[HSE] LaSbO4 (I41/a), (001) surface, 8.7 Å film: calculated energy gap = 4.65 eV
[HSE] Fe2CoPd3 (P4/mmm), (110) surface, 5.6 Å film: calculated energy gap = 0.00 eV
[r2SCAN+rVV10] Ba2Nb2O7 (C2/m), (110) surface, 18.6 Å film: E_surf = 0.58 J m-2
[GGA-PBEsol] Hf2Pt3Pd, (110) film, about 7 Å thick: calculated energy gap = 0.00 eV
[GGA-PBEsol] MnFeCoPd (P4mm), (110) surface, 3.8 Å film: E_surf = 2.17 J m-2
[HSE] Ga8P6AsSb (Amm2), N at the P position (N_P) (site 3 of 3), 5.56% N substitution: calculated maximum gap around the Fermi energy = 0.886 eV, calculated ε(lowest unoccupied) − ε(highest occupied) = 0.886 eV
[HSE] ZnTiO3 (P-1): calculated energy gap = 5.09 eV; vs measured: ZnTiO3 (R-3): band gap = 3.1 eV
[vdW-DF-C09] Y2RuF2 (I4/mmm), (100) slab, film 5.2 angstroms in thickness: electron work function = 2.63 eV
[r2SCAN+SOC] Mg5In2Ga (C2/m), neutral Mg self-interstitial (Mg_i), 32 atoms per supercell: near-Fermi-level density of states (DOS, window half-width ≈ 0.4 eV) = 0.326 states/eV per atom
[r²SCAN] Ti3Au5 (P4/mmm), (110) slab, film 7.2 angstroms in thickness: net magnetization = 0.46 μB per atom
[SevenNet-0 (machine-learned potential)] BaHf4S8 (R-3m), O at the S position (O_S) (site 2 of 2), sublattice concentration 1/16: energy of substitution = -2.47 eV
[r²SCAN] RbLiTe (P4/nmm), neutral missing Te atom (v_Te), 48-atom supercell, referenced to the pure elements: formation enthalpy = 4.59 eV
[LDA] TiCu2Ge (P4/mmm): near-Fermi-level density of states (DOS, window half-width ≈ 0.4 eV) = 0.574 states/eV per atom
[GGA-PBEsol] ScCoGe, (10-10) slab, thickness t ≈ 11 Å (ordered-cell indices), Ti substitution at the outermost Sc sites: near-Fermi-level density of states (DOS, window half-width ≈ 0.2 eV) = 0.876 states/eV per atom, spin polarization near EF = -4.08 %, maximum spin magnetic moment on a single atom = 0.849 Bohr magnetons
[PET-MAD-S 1.6+D3(BJ) (machine-learned potential)] In5As2Sb3 (Cm): Hill shear modulus = 21.81 GPa, E_Hill = 57.00 GPa, Poisson's ratio (Hill) = 0.307, empirical Vickers hardness estimate = 3.294 GPa, vL (polycrystal) = 3.700 km/s, transverse acoustic velocity vT in polycrystalline form = 1.954 km/s
[GGA-PBEsol] TaPt5 (Cmmm), (010) surface, 11.8 Å film: calculated energy gap = 0.00 eV
[optB88-vdW] CrMoPt6 (P-6m2): near-Fermi-level density of states (DOS, window half-width ≈ 0.4 eV) = 1.127 states/eV per atom, spin polarization near EF = 30.21 %, maximum spin magnetic moment on a single atom = 2.840 Bohr magnetons
[HSE] Mg3PtAu2 (P4/mmm), (110) slab, film 6.7 angstroms in thickness: calculated energy gap = 0.00 eV
[GGA-PBEsol] TiGa6 (P63/mmc): near-Fermi-level density of states (DOS, window half-width ≈ 0.4 eV) = 0.374 states/eV per atom
[r²SCAN] anti-CdI2-type Ti2O, W at the Ti position (W_Ti), sublattice concentration 1/18: energy of substitution = 2.62 eV
[GGA-PBEsol] Bi2Se3O10 (C2/c), Mn at the Se position (Mn_Se) (3-fold site), sublattice concentration 1/6: energy of substitution = -1.46 eV
[HSE] Pt2Pd8Bi (C2/m), (100) slab, film 20.7 angstroms in thickness: calculated energy gap = 0.00 eV
[LDA] In13Bi3 (Amm2), neutral missing Bi atom (v_Bi) (next to 2 Bi and 10 In), 32-atom supercell, Bi-rich conditions (remark: doubtful: it includes the strain energy of another functional's geometry): formation enthalpy = 0.26 eV
[optB88-vdW] alpha-CuInSe2: calculated ε(lowest unoccupied) − ε(highest occupied) = 0.000 eV